According to r²SCAN, monoclinic Sr$_2$SmSbO$_6$ (P2$_1$/c, no. 14) (for T = 600 K) has a frequency below which heat is carried (50%) of 56 cm-1 and a frequency below which heat is carried (90%) of 216 cm-1.
According to HSE06 + SOC, electron carriers in monoclinic RbH$_5$P$_2$O$_8$ (C2/c, no. 15) has a Seebeck coefficient at 900 K (doping 1e+18 per cm³) of -550 μV/K, a Seebeck coefficient at 900 K (doping 1e+19 per cm³) of -354 μV/K and a Seebeck coefficient at 900 K (doping 1e+20 per cm³) of -169 μV/K.
According to r2SCAN + SOC, electron carriers in tetragonal NaZnAs (P4/nmm, no. 129) (remark: The undoped crystal's own electrons and holes change the coefficient by 10 μV/K or more up to 10¹⁸ per cm³ at 900 K, and the second set's often at heavier doping and lower temperature too. Those values hang on the gap, and on giving electrons and holes the same relaxation time. r2SCAN usually makes a gap too narrow) has a Seebeck coefficient at 300 K (doping 1e+18 per cm³) of -413 μV/K, a Seebeck coefficient at 300 K (doping 1e+19 per cm³) of -224 μV/K and a Seebeck coefficient at 300 K (doping 1e+20 per cm³) of -72 μV/K.
At the r²SCAN level, hexagonal ZnO (P6$_3$mc, no. 186) (for T = 300 K) shows a median free path (heat carriers) of 78 nm, a median speed (heat carriers) of 2.7 km/s and a median lifetime (heat carriers) of 31 ps.
At the r2SCAN and r2SCAN+rVV10 level, monoclinic PdSnSe$_3$ (C2/m, no. 12) shows an electronic permittivity of 9.45, an ionic permittivity of 1.43, a refractive index of 3.07, a birefringence of 0.673, a reflectance below the gap of 0.259 and an electronic polarisability of 23.3 Å³ per formula unit.
According to r²SCAN, tetragonal PuOBr (P4/nmm, no. 129) has a sizes of spin moments (with spin-orbit coupling, Pu) of 4.16 μB.
According to r2SCAN+rVV10, trigonal Mg$_2$Al$_2$Se$_5$ (P$\bar{3}$m1, no. 164) (for T = 300 K) has a cubic forces at classical thermal displacements percent of harmonic of 20, a four phonon percent of heat carrying phonons scattering of 7 and a tunnelling percent of conductivity of 2.
At the r²SCAN level, orthorhombic Ag$_2$Zr(SeO$_3$)$_2$F$_2$ (Cmce, no. 64) (remark: has imaginary modes; without LO-TO splitting) shows a highest zone-center phonon of 838 cm⁻¹.
At the r2SCAN+rVV10 and r2SCAN level, orthorhombic KHo$_2$CuSe$_4$ (Cmcm, no. 63) shows an electron Frohlich coupling of 1.99, an electron polaron binding of 43 meV, an electron polaron mass of 1.0 m_e, a hole Frohlich coupling of 1.83, a hole polaron binding of 40 meV and a hole polaron mass of 0.87 m_e.
According to r2SCAN+rVV10, orthorhombic AgF$_2$ (Pbcn, no. 60) (for T = 300 K) has a frequency below which heat is carried in 100 nm grains (50%) of 46 cm-1 and a frequency below which heat is carried in 100 nm grains (90%) of 152 cm-1.
According to r²SCAN, orthorhombic SrTb$_2$S$_4$ (Pnma, no. 62) (for T = 600 K) has a frequency below which heat is carried (50%) of 41 cm-1 and a frequency below which heat is carried (90%) of 106 cm-1.
At the r²SCAN level, MgTiRhAl (F-43m) shows a mean longitudinal polar phonon of 30 meV.
According to r2SCAN+rVV10, orthorhombic Cs$_2$CdTe$_2$ (Ibam, no. 72) (for T = 300 K) has a lattice thermal conductivity within one 100 nm grain (a) of 0.40 W/(m K), a lattice thermal conductivity within one 100 nm grain (b) of 0.37 W/(m K) and a lattice thermal conductivity within one 100 nm grain (c) of 0.83 W/(m K).
At the r²SCAN level, trigonal SrScIrO$_6$ (P312, no. 149) (for T = 600 K) shows a lattice thermal conductivity (a) of 1.8 W/(m K), a lattice thermal conductivity (b) of 1.8 W/(m K) and a lattice thermal conductivity (c) of 1.3 W/(m K).
According to r2SCAN + SOC, positive charge carriers (holes) in cubic HfAuIn (F$\bar{4}$3m, no. 216) (remark: The undoped crystal's own electrons and holes change the coefficient by 10 μV/K or more up to 10¹⁹ per cm³ at 600 K and up to 10²⁰ at 900 K, and the second set's often at heavier doping and lower temperature too. Those values, of which some even have their sign reversed, hang on the gap, and on giving electrons and holes the same relaxation time. HSE06 gives these bands a gap of 0.51 eV) has a Seebeck coefficient at 300 K (doping 1e+18 per cm³) of 578 μV/K, a Seebeck coefficient at 300 K (doping 1e+19 per cm³) of 381 μV/K, a Seebeck coefficient at 300 K (doping 1e+20 per cm³) of 190 μV/K and a Seebeck coefficient at 300 K (doping 1e+21 per cm³) of 52 μV/K.
At the r²SCAN level, orthorhombic Ba$_2$LaCu$_3$O$_7$ (Pmmm, no. 47) shows a nearest neighbours (Cu–O) of 1.84 Å, a nearest neighbours (La–O) of 2.50 Å and a nearest neighbours (Ba–O) of 2.77 Å.
At the r²SCAN level, NaTbGeO4 (Pnma) (at 300 K) shows a lattice thermal conductivity of 4.2 W/(m K), an isotopically pure lattice thermal conductivity of 4.2 W/(m K), a lattice thermal conductivity in 100 nm grains of 2.9 W/(m K), a lattice thermal diffusivity of 1.8 mm²/s, an isochoric heat capacity of 2.31 MJ/(m³ K) and a heat capacity weighted anharmonic linewidth percent of frequency of 2.2.
According to r²SCAN, tetragonal SrPdF$_4$ (I4/mcm, no. 140) has a highest phonon frequency of 564 cm-1, a highest longitudinal phonon frequency at gamma of 561 cm-1, a mean phonon frequency of 246 cm-1, a Debye temperature of the mean phonon frequency of 472 K, a widest phonon gap of 84 cm-1 and a zero point energy of 45.8 meV/atom.
At the r²SCAN level, monoclinic CaGe(PO$_4$)$_2$ (C2/m, no. 12) (remark: without LO-TO splitting) shows a highest zone-center phonon of 1222 cm⁻¹.
At the r2SCAN+U level, layered LiCrO$_2$ (R$\bar{3}$m, no. 166) shows a mean phonon frequency (Li) of 337 cm-1, a mean phonon frequency (Cr) of 326 cm-1 and a mean phonon frequency (O) of 471 cm-1.
At the r²SCAN level, rhombohedral BiScO$_3$ (R3c, no. 161) shows a nearest neighbours (Sc–O) of 2.05 Å and a nearest neighbours (Bi–O) of 2.26 Å.
According to r2SCAN+U, MnTi2O5 (C2/c) (at 300 K) has a frequency below which heat is carried in 100 nm grains (50%) of 94 cm-1 and a frequency below which heat is carried in 100 nm grains (90%) of 299 cm-1.
At the r²SCAN level, tetragonal LaOF (P4/nmm) (at 600 K) shows a lattice thermal conductivity (a) of 4.1 W/(m K), a lattice thermal conductivity (b) of 4.1 W/(m K) and a lattice thermal conductivity (c) of 2.3 W/(m K).
According to r²SCAN, Mg2PdO4 (Cmmm) has an isochoric specific heat at 298 K of 0.581 J/(g K).